Within ωB97X-D3(BJ), InCl3 + SiHCl3 → In(SiCl3)Cl2 + HCl (silylation, gas phase) is found to have a In-Si distance (new bond in the first product) of 2.52 Å, a In-Si Mayer bond order (new bond in the first product) of 0.89, a Hirshfeld charge on the In in the first product of 0.52 e, a H-Cl distance (new bond in the second product) of 1.28 Å and a H-Cl Mayer bond order (new bond in the second product) of 0.99.